r2SCAN+rVV10 run on WSe₂/In₂S₃ heterobilayer with polar α-In₂Se₃-type In₂S₃, 2×2 WSe₂ on the tetrahedral side of a √3×√3 polar layer strained to match, 30° twist, P toward WSe₂ (remark: not checked against measurements) finished: interlayer adhesion energy = 14.76 meV Å⁻², vertical separation between the closest atomic planes of neighboring layers = 3.460 angstrom, number of electrons transferred per unit area from the polar layer to WSe₂ = -0.60 ×10¹² cm⁻²
r2SCAN on r2SCAN+rVV10 geometries run on a free-standing (001) film of 6 cation layers cut from polar orthorhombic (Pca21) ZrO2, polar axis c, 1×2 cell, with 1 × (F⁻ added on the positive face and O replaced by F on the negative face) per 53 Å² cell (remark: not checked against measurements) finished: parent-crystal ΔE vs. bulk monoclinic (P21/c) = 50.0 meV per cation, vacuum level offset ΔE_vac (positive polar face minus negative polar face) = 0.45 eV
ωB97M-V//ωB97X-D3(BJ) run on gaseous NbF2⁻, triplet, anion of: niobium difluoride (remark: the singlet is spin-contaminated, so the true gap is probably about twice this) finished: electronic energy of the singlet state with respect to the triplet state = 0.38 eV
r2SCAN on rescaled PBEsol geometries run on Co (cobalt metal) [P6₃/mmc], cleavage along a (0001) plane doped with Fe at Co sites, 4.78 Fe atoms/nm² (1 per 4 primitive surface cells), charge-neutral supercell, cleaved between atomic layers 1.98 Å apart (remark: the same calculation in PBEsol missed its lab check) finished: change in relaxed work of separation per Fe atom (bulk-to-surface segregation energy, negative if embrittling) = 0.07 eV, relative shift of the relaxed separation work from the pure-crystal value = 1.2 %
DD-PBE0 on r2SCAN geometries run on added Ir atom in a-Si₃N₄, +2 charge state, Fermi level at the middle of the gap, averaged over supercells using the most stable site in each (remark: not checked against measurements; a learned potential made the glass; the guest binds to a flaw of the glass in some cells) finished: E_sol vs. isolated Ir atom = -2.56 eV
r2SCAN with HSE06 band edges run on cubic yttrium sesquioxide, H interstitial, at the chemical-potential limit giving the lowest formation energy, Δμ(H) = -0.71 eV (elemental reference) (remark: a lower state may be missing; not checked against measurements) finished: energy of formation for net charge +1 with the electron chemical potential at the VBM = -1.99 eV, energy of formation for net charge -1 with the electron chemical potential at the VBM = 4.76 eV, E_form (EF at midgap) = 0.83 eV
optB88-vdW//rev-vdW-DF2 run on reaction Ni(EtCp)* + O* → Ni(cyclo[C(CHCH3)CHCHCHCH])* + OH* on Ni(111) (remark: this method puts whole depositions too far uphill) finished: ΔE_rxn (species adsorbed separately) = 0.30 eV
r2SCAN-D4 on a saddle from the learned potential OrbMol-v2 run on gas-phase reaction between SiH₃N(CH₃)₂ and atomic O yielding SiH₂N(CH₃)₂ and OH by abstraction (remark: not checked against measurements; DFT didn't confirm this saddle) finished: transition-state electronic energy relative to the separated reactants (triplet path) = -47.8 kJ/mol
r2SCAN ΔSCF on r2SCAN+rVV10 geometries run on monoclinic HfO₂(1̄11) hydroxylated to 2.3 bridged and 2.3 terminal OH groups/nm², Hf atom (in C12H15HfO; bonded to O and 10 C, and to O of the surface) of the adsorbed product of the step O-Hf(MeCp)2(OMe)* + H2O → O-Hf(MeCp)2(OH)* + MeOH (earlier: Hf(MeCp)2Me(OMe) binds at O-H and loses Me as CH4), at a coverage of 0.76/nm² (remark: its lab check passed, but had no case like this; the product may have lower forms; less sure for a transition metal in a compound) finished: Hf 4f7/2 binding energy shift relative to the substrate peak = -0.03 eV, initial-state contribution to the Hf 4f7/2 core-level shift relative to the substrate peak = 0.11 eV, final-state term of ΔEB(Hf 4f7/2) relative to the substrate peak = -0.14 eV
optB88-vdW//rev-vdW-DF2 run on PtAl2 [Fm-3m], (100) surface, outer planes as cut: Al2/Pt/Al2/Pt at depths of 0.0/1.5/3.0/4.4 Å (remark: not checked against measurements) finished: work function Φ = 4.14 eV
LAK on r2SCAN geometries run on amorphous In-Ga-O with In:Ga = 1:2, In atom (neighbours O at 2.06, 2.11, 2.14, 2.16 and 2.22 Å; nearest metal In at 2.95 Å; 2.22 Å from the defect) at an O vacancy (charge +1; the missing O was bonded to 2 In and 2 Ga; nearest metals Ga at 1.8 Å, In at 2.1 Å, In at 2.2 Å, Ga at 2.5 Å and Ga at 3.8 Å) (remark: a learned potential made the glass; this form is never the stable one in HSE06) finished: local s spin magnetization inside the PAW sphere = 0.002 electrons, p-projected spin density integrated over the atomic PAW sphere = 0.003 electrons, d spin density integrated over the atom's PAW sphere = 0.006 electrons
DFT (LDA) run on (Ca, Zr) co-doped layered hexagonal AlN with 16.7% Ca and 16.7% Zr on the cation sites, layers held flat, zero pressure, one Al₃₂Ca₈Zr₈N₄₈ SQS (remark: not checked against measurements) finished: lattice constant a = 3.461 angstrom, lattice constant c = 4.357 angstrom
hybrid DFT (HSE06) run on zinc-blende GaAs [F-43m], N on As's site next to a vacancy of As, in its lowest form at each charge (remark: an unsure charge correction) finished: pressure coefficient of ε(+3/+1) − EV = -99 meV/GPa, ∂(E_CBM − ε(+3/+1))/∂P = 217 meV/GPa
LC-ωPBE-D3(BJ)/SMD//B3LYP-D4 run on wet-etch step in which aqueous F⁻ breaks the Si-Ge bond of the SiGe cluster model Si(GeH₃)F₂-GeH₃, with 3 extra explicit water molecules and 1 M etchant, via an associative route other than the lowest route identified (remark: this method missed its lab check; rough, as a constrained structure stands in for a saddle; ωB97M-V's barriers for Ge and SiGe are far above those from measured etch rates) finished: effective activation Gibbs energy at 25 °C (maximum rise above the lowest preceding minimum, reactants included) = 61.1 kJ/mol
ωB97X-D3(BJ) run on the transition state of the gas-phase reaction WCl5 + SiF(OH)(OSiH3)2 → W(OSiF(OSiH3)2)Cl4 + HCl, doublet path; second reactant: a molecular model of a silanol beside a fluoride; surface modeled: silica finished: magnitude of the imaginary vibrational frequency = 966 cm^-1, sum of Hirshfeld charges on the atoms of the first reactant = 0.06 e, net unpaired spin population on the atoms from the first reactant = 0.99
scalar-relativistic ωB97M-V run on an isolated pair of neutral Fe and Y atoms, lowest electronic state found, relative to the separate atoms (remark: not checked against measurements) finished: pair interaction energy at an interatomic distance of 0.6 Å = 926.6 eV, pair interaction energy at an interatomic distance of 0.7 Å = 530.3 eV, pair interaction energy at an interatomic distance of 0.8 Å = 295.4 eV, pair interaction energy at an interatomic distance of 0.9 Å = 168.9 eV, pair interaction energy at an interatomic distance of 1 Å = 99.05 eV, pair interaction energy at an interatomic distance of 1.1 Å = 58.79 eV
harmonic transition-state theory on rev-vdW-DF2 run on elementary step CHCHCHCC* + * → C₂H₂* + CHCC* on Si-terminated NbSi₂(101̄2) (remark: this method missed its lab check on barriers; the barrier may be far too high, as the path may not begin at the reactant's lowest pose) finished: log10 of the forward rate constant in s⁻¹ at 200 °C = -3.7, log10 of the forward rate constant in s⁻¹ at 300 °C = -0.7, log10 of the forward rate constant in s⁻¹ at 400 °C = 1.5
transition-state theory on ωB97M-V//r2SCAN+rVV10 run on methylated a-SiO₂ representing SiOCH, with surface densities of 2.8 nm⁻² for Si-CH₃ and 1.4 nm⁻² for OH, reaction [C2H3O2]* + Ru(cymene)(chd) → [C2H3O2]Ru(cymene)* + chd (Ru(cymene)(chd) = (1,3-cyclohexadiene)(p-cymene)ruthenium) at a full inhibitor layer of acetic acid (bound by AcOH + OH* → C2H3O2* + H2O; 0.7 per nm²), 10 Pa gas pressure, 1.45 nm² cell (remark: not checked against measurements; from a constrained structure, not a true saddle; one patch of a glass that a learned potential made; the constraint may raise the top; the slab may have a lower form; the true top may be higher; with estimated vibrations) finished: base-10 logarithm of the unimolecular rate constant from the adsorbed state in s⁻¹ at 250 °C = -21.9
transition-state theory on r2SCAN+rVV10 run on NiSi(010) (bare, space group Pnma, shortest axis b), HfCl4 adsorbed, 10 Pa gas pressure, 1.13 nm² cell (remark: not checked against measurements; includes a rearrangement of the surface; the slab has a lower form) finished: lg θeq for molecular adsorption at 250 °C, with no reactions considered = 0.0
harmonic transition-state theory on rev-vdW-DF2 run on surface step CH₃C* + O* → CH₂C* + OH* on the (111) face of copper (remark: this method missed its lab check on barriers) finished: common logarithm of the rate constant of the forward reaction in s⁻¹ per site, at 200 °C and unit coverages = 5.0, common logarithm of the rate constant of the forward reaction in s⁻¹ per site, at 300 °C and unit coverages = 6.3, common logarithm of the rate constant of the forward reaction in s⁻¹ per site, at 400 °C and unit coverages = 7.2, log10(k_rev/s⁻¹) at 300 °C, per site at unit coverages = 3.3
hybrid DFT (HSE06) run on Sn₄Sr [Cmcm], crystal structure from r2SCAN, cell edges a, c, b in order of increasing length finished: specific Sharvin conductance, (001) plane = 0.480 ×10¹⁵ S/m², specific Sharvin conductance, (100) plane = 0.594 ×10¹⁵ S/m², specific Sharvin conductance, (010) plane = 0.475 ×10¹⁵ S/m², specific Sharvin conductance, (110) plane = 0.584 ×10¹⁵ S/m², specific Sharvin conductance, (101) plane = 0.564 ×10¹⁵ S/m², specific Sharvin conductance, (011) plane = 0.472 ×10¹⁵ S/m²
PBEsol (partly with r2SCAN force constants) + T-matrix run on β-carborundum, Si-site Er, charge state -1 (remark: not checked against measurements; the defect's scattering is probably a little low; a weak resonance can come from the cell's size; from a small supercell, whose images affect the defect strongly) finished: phonon frequency at the scattering resonance = 3.1 THz
rev-vdW-DF2 run on amorphous Si₃N₄ with 4.3 NH₂/nm² and 4.3 NH/nm², band of the antisymmetric N-H stretch of NH2 bonded to Si (the higher in wavenumber of 2 such; one mode per cell), 1.2 nm² supercell (remark: one small patch, and a learned potential made the glass) finished: d_avg of the bonds involved in the stretching mode = 1.020 angstrom
scalar-relativistic r2SCAN run on neutral P atom interacting with a neutral Hg atom in vacuum, lowest-lying electronic state obtained finished: energy gap between the two lowest electronic configurations found at 0.5 Å = 0.65 eV, energy gap between the two lowest electronic configurations found at 0.6 Å = 0.53 eV, energy gap between the two lowest electronic configurations found at 0.9 Å = 0.42 eV, energy gap between the two lowest electronic configurations found at 1 Å = 0.90 eV, energy gap between the two lowest electronic configurations found at 1.8 Å = 0.78 eV, energy gap between the two lowest electronic configurations found at 2 Å = 0.28 eV
HSE06-D3(BJ)//r2SCAN+rVV10 run on clean Ge(001)-2x1 with its in-plane lattice constant changed by +1.5%, reaction Si2H6(g) → Si2H5* + H* (dissociative adsorption) at the two atoms of one dimer (bare Ge and bare Ge), surface cell area 2.64 nm² (remark: r2SCAN+rVV10 missed its lab check on barriers) finished: activation energy with respect to the adsorbed reactant = 0.60 eV, energy of the transition state above the separated reactants = -0.15 eV, backward reaction barrier = 1.80 eV, maximum uphill energy along the reaction pathway, from any state to any later one = 0.60 eV
scalar-relativistic r2SCAN run on an isolated pair of neutral F and Ir atoms, lowest electronic state found, the interaction energy over the bare nuclei's repulsion (remark: not checked against measurements) finished: screening function at r = 0.5 Å = 0.0512, screening function at r = 0.6 Å = 0.0331, screening function at r = 0.7 Å = 0.0214
CCSD(T)//ωB97X-D3(BJ) run on the gas-phase ion-pair formation e⁻ + CF3CH2CHF2 → CF3CH2⁻ + CHF2⁺ + e⁻, parent molecule: 1,1,1,3,3-pentafluoropropane (remark: not checked against measurements) finished: thermochemical threshold at 0 K = 11.32 eV
DFT (r2SCAN) run on amorphous In-Ga-Zn-O (In:Ga:Zn = 1:3:6), O atom (bonded to 2 Ga and 1 Zn at 1.83 to 1.94 Å), quenched sample no. 3, free of defects (remark: such values missed their lab check; a learned potential made the glass) finished: ¹⁷O NMR quadrupolar coupling parameter C_Q = 5.61 MHz, asymmetry ηQ of the quadrupole coupling tensor = 0.72
rev-vdW-DF2//r2SCAN+rVV10 run on (111) surface of cubic bixbyite In₂O₃, initially clean, following adsorption of 5.1 HBr nm⁻², removal of one surface atom as InBr3(g), surface unit cell of 1.78 nm² (remark: not checked against measurements; a rebuilt layer, which a real surface needn't reach; an upper bound) finished: E_removal (easiest site found, any ligands from the surface) = 2.20 eV
RPBE//r2SCAN+rVV10 run on fluorinated α-Al₂O₃ (0001) surface with an F coverage of 15.3 nm⁻², reaction Al(CF3COO)* + 2 F* → Al vacancy + AlF2(CF3COO)(g) at a top Al atom (originally bonded to 3 O and 3 F), surface unit cell of 1.37 nm² (remark: not checked against measurements) finished: E_des of the etch product = 0.93 eV
r2SCAN-D4//PBE0-D3(BJ) run on gas-phase reaction TeMe(NHMe) → TeMe + NHMe (remark: not checked against measurements; spin-orbit coupling is treated only roughly) finished: BDE at 298 K = 173.0 kJ/mol
ωB97M-V/SMD//B3LYP-D4 run on Si–C bond-breaking reaction of SiF₃-CH₂SiH₃ (a cluster modeling SiC or SiCO) with HF₂⁻ in water, 3 added explicit waters, c(etchant) = 1 mol/L, along the associative path (remark: this method missed its lab check) finished: effective activation Gibbs energy at 25 °C (maximum rise above the lowest preceding minimum, reactants included) = 102.5 kJ/mol, lg(k/s⁻¹) per bond from Eyring theory at 25 °C and c(etchant) = 1 mol/L = -5.2, log k2 (Eyring, per bond, k2 in M⁻¹ s⁻¹, 25 °C, infinite dilution) = -5.2